With r²SCAN on HSE06 geometries, we obtain for iron incorporated on the lanthanum sublattice in A-La₂O₃ (charge +2, spin 7/2, about Cs symmetry, nucleus: O with 1 Fe at 1.91 Å and 3 La at 2.36 to 2.43 Å, 1.91 Å from the atom with the most spin) a ¹⁷O quadrupolar coupling constant CQ of -1.96 MHz and a site spin magnetisation (Voronoi-cell integration) of 0.213 electrons. Calculations on the hydrogen–hydrogen complex (Hᵢ–Hᵢ) in θ-Al₂O₃ (charge -1, spin 1/2, about C1 symmetry, nucleus: O with 4 Al at 1.83 to 2.01 Å, 2.24 Å from the atom with the most spin) with r²SCAN on HSE06 geometries (remark: this charge is never the stable one) yield a ¹⁷O quadrupolar coupling constant CQ of -0.96 MHz and a site spin magnetisation (Voronoi-cell integration) of 0.030 electrons. With r²SCAN on HSE06 geometries, we obtain for selenium incorporated on the oxygen sublattice in monoclinic Ga₂O₃ (charge +3, spin 1/2, on the O site with 3 Ga at a mean 1.91 Å, about C1 symmetry, nucleus: O with 1 Se at 1.78 Å and 2 Ga at 1.96 to 2.21 Å, 1.78 Å from the atom with the most spin) (remark: this charge is never the stable one) a ¹⁷O quadrupolar coupling constant CQ of -9.65 MHz and a site spin magnetisation (Voronoi-cell integration) of 0.081 electrons. With r²SCAN on HSE06 geometries, we obtain for gold incorporated on the zirconium sublattice in monoclinic ZrO₂ (charge -2, spin 1/2, about C1 symmetry, nucleus: O with 3 Zr at 2.15 to 2.22 Å and 1 Au at 2.22 Å, 2.22 Å from the atom with the most spin) a ¹⁷O quadrupolar coupling constant CQ of -2.79 MHz and a site spin magnetisation (Voronoi-cell integration) of 0.127 electrons. Calculations on the nitrogen–silver complex (N_{O}–Ag_{Zn}) in wurtzite ZnO (charge +1, spin 1/2, about Cs symmetry, nucleus: O with 4 Zn at 1.94 to 1.98 Å, 4.08 Å from the atom with the most spin, mean of 2 alike) with r²SCAN on HSE06 geometries (remark: this charge is never the stable one; the ground state is unsure) yield a ¹⁷O quadrupolar coupling constant CQ of -0.65 MHz and a site spin magnetisation (Voronoi-cell integration) of -0.010 electrons. Calculations on calcium incorporated on the yttrium sublattice in cubic Y₂O₃ (space group Ia-3, cubic) (charge 0, spin 1/2, on the Y site with 6 O at a mean 2.28 Å, about C1 symmetry, nucleus: O with 4 Y at 2.22 to 2.37 Å, 2.99 Å from the atom with the most spin) with r²SCAN on HSE06 geometries (remark: a lower, rearranged state exists) yield a ¹⁷O quadrupolar coupling constant CQ of 1.19 MHz and a site spin magnetisation (Voronoi-cell integration) of 0.058 electrons. With r²SCAN on HSE06 geometries, we obtain for the oxygen–silicon complex (Oᵢ–Si_{Hf}) in HfO₂ (space group Pca2₁, orthorhombic) (charge -1, spin 1/2, about C1 symmetry, nucleus: O with 1 O at 1.98 Å and 3 Hf at 2.03 to 2.19 Å, 1.98 Å from the atom with the most spin) (remark: this charge is never the stable one; the electron may be partly the host's own) a ¹⁷O quadrupolar coupling constant CQ of -6.18 MHz and a site spin magnetisation (Voronoi-cell integration) of 0.447 electrons. Calculations on zinc incorporated on the titanium sublattice in anatase TiO₂ (space group I4₁/amd, tetragonal) (charge -1, spin 1/2, about C2v symmetry, nucleus: O with 3 Ti at 1.92 to 1.99 Å, 2.7 Å from the atom with the most spin, mean of 4 alike) with r²SCAN on HSE06 geometries (remark: this charge is never the stable one) yield a ¹⁷O quadrupolar coupling constant CQ of -1.01 MHz and a site spin magnetisation (Voronoi-cell integration) of 0.046 electrons.